DFT results

trigonal Ga₂Mo₃TiC₂ (P3m1, #156), neutral antisite Ga on the Mo sublattice (site 3 of 3), 32-atom cell; mBEEF; density of states N(E) averaged over approximately EF ± 0.4 eV 0.463 states/eV per atom
cubic InAgAuCa (F-43m, #216), neutral antisite Ag on the In sublattice, 32-atom cell; optPBE-vdW; density of states N(E) averaged over approximately EF ± 0.4 eV 0.388 states/eV per atom